formula; symmetry; theory; result
Tl3DySb2S6; C2/m; r2SCAN+rVV10; "mean Bader charge on thallium atoms 0.60 e; mean Bader charge on dysprosium atoms 1.93 e; mean Bader charge on antimony atoms 1.30 e; mean Bader charge on sulfur atoms -1.05 e"
SrMn₃I₈; R-3m; r2SCAN+U+rVV10; "mean Bader charge on strontium atoms 1.51 e; mean Bader charge on manganese atoms 1.22 e; mean Bader charge on iodine atoms -0.65 e"
MnRuGe4; I4/mcm; r2SCAN; "mean Bader charge on manganese atoms 0.72 e; mean Bader charge on ruthenium atoms -0.60 e; mean Bader charge on germanium atoms -0.03 e"
Ti3GeC2; P63/mmc; r2SCAN; "mean Bader charge on titanium atoms 1.63 e; mean Bader charge on germanium atoms -1.00 e; mean Bader charge on carbon atoms -1.94 e"
LaFe₂Ge₂; I4/mmm; r2SCAN; "mean Bader charge on lanthanum atoms 1.48 e; mean Bader charge on iron atoms 0.20 e; mean Bader charge on germanium atoms -0.94 e"
Ca₂Co₂Ge₂N; C2/m; r2SCAN; "mean Bader charge on calcium atoms 1.39 e; mean Bader charge on cobalt atoms 0.05 e; mean Bader charge on germanium atoms -0.73 e; mean Bader charge on nitrogen atoms -1.43 e"
C₁₄H₁₅N₃OS; P2₁; r2SCAN+rVV10; "mean Bader charge on carbon atoms 0.27 e; mean Bader charge on hydrogen atoms 0.07 e; mean Bader charge on oxygen atoms -1.24 e; mean Bader charge on nitrogen atoms -1.28 e; mean Bader charge on sulfur atoms 0.28 e"
C₁₂H₂₄CuN₁₀O₈; P-1; r2SCAN+rVV10; "mean Bader charge on copper atoms 1.25 e; mean Bader charge on carbon atoms 0.35 e; mean Bader charge on oxygen atoms -1.27 e; mean Bader charge on nitrogen atoms -0.63 e; mean Bader charge on hydrogen atoms 0.46 e"
NiSeO3; C2/m; r2SCAN+U+rVV10; "mean Bader charge on nickel atoms 1.37 e; mean Bader charge on selenium atoms 2.04 e; mean Bader charge on oxygen atoms -1.14 e"
Co5Ni4Pt4; I4/m; r2SCAN; "mean Bader charge on cobalt atoms 0.39 e; mean Bader charge on nickel atoms 0.18 e; mean Bader charge on platinum atoms -0.67 e"
Sc2CoCu; Fm-3m; r2SCAN; "mean Bader charge on scandium atoms 1.46 e; mean Bader charge on cobalt atoms -1.50 e; mean Bader charge on copper atoms -1.42 e"
NbFeIrGa; F-43m; r2SCAN; "mean Bader charge on niobium atoms 1.27 e; mean Bader charge on iron atoms 0.01 e; mean Bader charge on iridium atoms -1.56 e; mean Bader charge on gallium atoms 0.29 e"
CsRb₂PuBr₆; P2₁/c; r2SCAN+U; "mean Bader charge on cesium atoms 0.86 e; mean Bader charge on rubidium atoms 0.87 e; mean Bader charge on plutonium atoms 1.96 e; mean Bader charge on bromine atoms -0.76 e"
C7H7Br2N; P21/c; r2SCAN+rVV10; "mean Bader charge on carbon atoms 0.14 e; mean Bader charge on hydrogen atoms 0.09 e; mean Bader charge on nitrogen atoms -1.29 e; mean Bader charge on bromine atoms -0.18 e"
Y₄AlGe₈; Pmm2; r2SCAN; "mean Bader charge on yttrium atoms 1.63 e; mean Bader charge on aluminum atoms 1.55 e; mean Bader charge on germanium atoms -1.01 e"
NaRe₂O₂Cl₆; Immm; r2SCAN+rVV10; "mean Bader charge on sodium atoms 0.90 e; mean Bader charge on rhenium atoms 2.04 e; mean Bader charge on oxygen atoms -0.97 e; mean Bader charge on chlorine atoms -0.51 e"
C₄H₃BrN₂; P2₁/c; r2SCAN+rVV10; "mean Bader charge on carbon atoms 0.56 e; mean Bader charge on hydrogen atoms 0.11 e; mean Bader charge on nitrogen atoms -1.28 e; mean Bader charge on bromine atoms -0.01 e"
YSc3Fe; Pm-3m; r2SCAN; "mean Bader charge on yttrium atoms 0.76 e; mean Bader charge on scandium atoms 1.06 e; mean Bader charge on iron atoms -3.94 e"
Sc₄As₃S; Cmmm; r2SCAN; "mean Bader charge on scandium atoms 1.68 e; mean Bader charge on arsenic atoms -1.73 e; mean Bader charge on sulfur atoms -1.50 e"
Rb₃Sr₂CaCl₉; P-3m1; r2SCAN+rVV10; "mean Bader charge on rubidium atoms 0.91 e; mean Bader charge on strontium atoms 1.60 e; mean Bader charge on calcium atoms 1.58 e; mean Bader charge on chlorine atoms -0.84 e"
Sc₂RhZn₁₆; R3m; r2SCAN; "mean Bader charge on scandium atoms 1.55 e; mean Bader charge on rhodium atoms -0.86 e; mean Bader charge on zinc atoms -0.14 e"
Ca2Pd4GaAs3; P-4m2; r2SCAN; "mean Bader charge on calcium atoms 1.45 e; mean Bader charge on palladium atoms -0.52 e; mean Bader charge on gallium atoms 0.38 e; mean Bader charge on arsenic atoms -0.40 e"
Ca₂YIn₂; Pnma; r2SCAN; "mean Bader charge on calcium atoms 1.23 e; mean Bader charge on yttrium atoms 1.41 e; mean Bader charge on indium atoms -1.93 e"
La3Mg2; I4/mmm; r2SCAN; "mean Bader charge on lanthanum atoms 0.45 e; mean Bader charge on magnesium atoms -0.68 e"